Computed values

o-Zr₃N₄(100)/trigonal Er₂O₂Se(0001) interface; r²SCAN+rVV10; work of separation 1.68 J/m²; shortest distance across 2.05 Å; interface dipole 0.08 eV
Ir(001) on ZrSiO4(100) (zircon structure); r²SCAN+rVV10 with HSE06 band edges; electron barrier 2.47 eV
orthorhombic PrScO₃(100) covered by cubic SiGe(110); r²SCAN+rVV10 with HSE06 band edges (remark: 4f levels left out); valence offset (film less substrate) 3.94 eV; conduction offset (film less substrate) -1.11 eV
tetragonal Nb₅Ge₃(110)/hexagonal MgTe(11-20) interface; r²SCAN+rVV10; shortest distance across 2.62 Å; interface dipole -0.38 eV
FeGe/InGaAs₂(001) Schottky junction; r²SCAN with HSE06 band edges (remark: this method failed a lab check: a barrier's change between two contacts on one III–V crystal; this method failed a lab check: a barrier's change between two nitrides or other such compounds on Si or Ge); electron barrier 0.14 eV; hole barrier 0.38 eV
tetragonal MoSi₂(001)/cubic BaTe(100) interface; r²SCAN+rVV10 (remark: this method failed a lab check: work of separation); work of separation 0.85 J/m²
I4/mmm Ba2SnO4(001) on C2/m Al2O3(100); r²SCAN+rVV10; work of separation 0.74 J/m²; shortest distance across 1.93 Å; interface dipole -2.72 eV
ZrAl₃/Ge(110) Schottky junction; r²SCAN with HSE06 band edges (remark: this method failed its lab check); electron barrier 0.34 eV; hole barrier 0.31 eV
Ti₃Ir/AlP(001) Schottky junction; r2SCAN; interface energy 0.47 J/m²
Fe2B on 4H-SiC(0001); r²SCAN with HSE06 band edges (remark: this method failed its lab check); electron barrier 1.30 eV; hole barrier 1.84 eV
Mg5Ga2 on 3C-SiC(001); r2SCAN; interface energy 2.03 J/m²
film of Ag(001) on rutile-type TiO₂(110); r²SCAN+rVV10; spacing 1.89 Å